Task: estimate the PBE+D3(BJ) result for the (110) surface plane of tetragonal CuN2P (I-42d, #122) (film thickness 4.6 Å) (remark: doubtful: it includes the strain energy of another functional's geometry).
Answer: surface energy 1.92 J/m2

Q: What does DFT-PBE give for MgCdSe2 (R3m)?
A: The volume is 28.3 Å³/atom.

Q: What does DFT-r2SCAN give for Cl at the O position in tetragonal scheelite bismuth vanadate (I4_1/a, #88) (with 6.25% chlorine)?
A: The calculated widest gap near the Fermi level is 1.389 eV and the calculated gap between filled and empty levels is 0.966 eV.

Task: estimate the HSE06@PBE result for WMo3Se8 (Pmm2).
Answer: calculated widest gap near the Fermi level 1.325 eV and calculated gap between filled and empty levels 1.325 eV